Calculations on InGaAl₂P₄ (indium gallium aluminum phosphide) in P-42m, no. 111 with HSE yield a theoretical lowest direct bandgap of 2.328 eV. With GGA-PBEsol, we obtain for Cd₂Hg₂ZnS₅ (cadmium mercury zinc sulfide) in I-4m2, no. 119 a theoretical lowest direct bandgap of 0.443 eV. Calculations on Al6 As1 P5 in C222, no. 21 (at 3 GPa) with HSE yield a theoretical lowest direct bandgap of 2.174 eV. Calculations on Sr2Sc2O5 in P4/mmm (on the lattice of Ba2Sc2O5) with SCAN+rVV10 yield a theoretical lowest direct bandgap of 2.244 eV. With DD-r2SCANH, we obtain for Mg₅ZnO₆ (magnesium zinc oxide) in P-4m2, no. 115 a theoretical lowest direct bandgap of 5.952 eV. Calculations on RbLiCd₃O₄ (rubidium lithium cadmium oxide) in Cm, no. 8 with HSE yield a theoretical lowest direct bandgap of 2.090 eV. With DD-RSH-CAM, we obtain for Cd₃ZnTe₄ (cadmium zinc telluride) in R3m, no. 160 a theoretical lowest direct bandgap of 1.861 eV. With LAK, we obtain for Sc₆WO₁₂ (scandium tungsten oxide) in R-3, no. 148 a theoretical lowest direct bandgap of 4.054 eV. With r²SCAN, we obtain for spinel Ge₃N₄ (at 5 GPa) a theoretical lowest direct bandgap of 2.789 eV. With evGW0@r2SCAN, we obtain for YSc2InN4 in I4/mmm (+2% uniaxial strain along [110], other dimensions held) a theoretical lowest direct bandgap of 1.723 eV. With HISS+SOC, we obtain for the Li-Lu-Pd-Sn compound LiLuPdSn in F-43m, no. 216 (in the unit cell of LiLuNiSn) a theoretical lowest direct bandgap of 1.226 eV. With HSE, we obtain for CdHg3Te4 in I-42m a theoretical lowest direct bandgap of 0.278 eV.